Simulation summary

Within DFT-r2SCAN, the 36 Zn atoms in amorphous In-Ga-Zn oxide (In:Ga:Zn = 5:1:6) (defect-free, quenched sample 4) (remark: not checked against measurements; a learned potential made the glass) is found to have a standard deviation of per-atom Zn 1s binding-energy shifts in the initial-state approximation of 0.19 eV, a lowest Zn 1s core-electron binding energy (CEBE) shift from the site average in the initial-state picture of -0.32 eV and a maximum initial-state Zn 1s binding-energy shift relative to the mean over these atoms of 0.35 eV.